First-principles data

TaW3Se6Te2 (P-6m2), neutral W vacancy (next to 6 Se), 36-atom cell; rev-vdW-DF2; near-Fermi-level density of states (DOS, window half-width ≈ 0.4 eV): 0.552 states/eV per atom
Cd<sub>2</sub>HgZn<sub>3</sub>S<sub>6</sub> (P3m1), Sb-for-S substitution (next to 1 Hg and 3 Zn), 1 out of 18; HSE06; calculated highest occupied to lowest unoccupied eigenvalue gap: 0.000 eV
NaBeP(11-20) (P-6m2), film 14.6 angstroms in thickness; HSE12s; valence band maximum below the vacuum level: 4.28 eV
BeZn<sub>4</sub>S<sub>3</sub>Te<sub>2</sub>(11-20) (R3m), film 3.9 angstroms in thickness; PBEsol; valence band maximum below the vacuum level: 5.84 eV
BaRuPtO<sub>6</sub> (P312), neutral O-site vacancy, relative to the pure elements, supercell of 27 atoms; r²SCAN; formation energy: 2.12 eV
LaIrAl<sub>2</sub>(11-20) (R3m), film 4.4 angstroms in thickness; vdW-DF3-opt2; electron work function: 3.16 eV
Pb<sub>4</sub>SSe<sub>3</sub> (P4/mmm); LDA; calculated width of the largest electronic gap close to E<sub>F</sub>: 0.211 eV; calculated highest occupied to lowest unoccupied eigenvalue gap: 0.211 eV
Sc<sub>6</sub>Sn<sub>2</sub>N (Fm-3m), neutral native Sc interstitial, relative to the pure elements, supercell of 36 atoms; HSE06 (remark: doubtful: it includes the strain energy of another functional's geometry); formation energy: 4.49 eV